Computed values

* orthorhombic NaCu<sub>3</sub>ZrSe<sub>2</sub>S<sub>2</sub> in Cmm2, No. 35: r2SCAN average volume per atom 22.0 A^3/atom
* Pt5Ni4 in I4/mmm, (110) surface, 11.3 Å film: PET-OMat-S (machine-learned potential) γ<sub>surf</sub> 1.96 J/m2
* Mn3Si in Pmmn, (001) surface, 4.2 Å film: HISS (remark: doubtful: the cells may differ in a second way, such as a distortion that only some of them made, so their differences needn't come from the stated change) net magnetization 2.81 μB/atom
* LaOSe₂Te in P4/nmm, No. 129: r2SCAN average volume per atom 23.9 A^3/atom
* cubic zinc dioxide (ZnO<sub>2</sub>) in Pa-3, No. 205, (001) slab, 4.9 Å slab: TM (remark: doubtful: it includes the strain energy of another functional's geometry) γ<sub>surf</sub> 0.85 J/m2
* tetragonal Ir<sub>3</sub>Si in I4/mcm, No. 140, Zn-for-Si substitution (ZnSi), on 1 of 8 sublattice sites: optB88-vdW electronic DOS in a window of about ±0.4 eV centered on the Fermi energy 0.675 states/eV per atom
* tetragonal Pt<sub>3</sub>Pd<sub>2</sub>(110) slab in I4/mmm, No. 139, 7.8 Å slab: PBEsol workfunction 5.50 eV
* Ti<sub>6</sub>RuFe, (100)-oriented slab, ~11 Å slab cut parallel to {110} of the tetragonal parent structure, with Mn occupying the outermost Fe sites: AM05 calculated energy band gap 0.00 eV
* orthorhombic BaMgAuSiGe in C222<sub>1</sub>, No. 20: HSE06 (remark: doubtful: it includes the strain energy of another functional's geometry) enthalpy of mixing ΔH<sub>mix</sub> from the I-4m2 end members BaMgAuSi<sub>2</sub> and BaMgAuGe<sub>2</sub> -1.732 meV/atom
* Pt2AgZn2, (100) film, about 7 Å thick (on the ordered crystal's own axes): HSE06 electronic DOS in a window of about ±0.2 eV centered on the Fermi energy 0.240 states/eV per atom
* orthorhombic MgYHgTl in Imm2, No. 44: PBEsol average volume per atom 23.3 A^3/atom
* Ag8Sb in I4/mmm: optPBE-vdW (remark: doubtful: it includes the strain energy of another functional's geometry) E<sub>f</sub> 0.04 eV atom⁻¹